First-principles data

When a slab cut parallel to the (001) plane of Cu1 Ni1 (about 12 Å thick, with Mn for the outermost Cu) is calculated with mBEEF, the net magnetic moment μ is 0.89 μ_B/atom.

We ran PBEsol+DMFT on cubic Al1 Co1 Fe1 Ni1 (F-43m, #216) and found that its largest paramagnetic-state d-shell local moment at long times is 2.504 μ_B and its largest instantaneous d-shell magnetic moment is 2.719 μ_B.

We ran r²SCAN on monoclinic Hf3 Ir6 Sc4 Ti1 (Cm, #8) and found that its electronic density of states near the Fermi level (within about 0.4 eV) is 0.361 states/eV per atom and its energy of mixing ΔE_mix (reference states: Sc2Hf2Ir3 and Sc2Ti2Ir3, both in space group R-3m) is 7.226 meV per atom.

We ran GGA-PBEsol on Y2BiCu3O6 (C2/m) and found that its energy of mixing ΔE_mix (reference states: YCuO2 and BiCuO2, both in space group R-3m) is -10.06 meV per atom.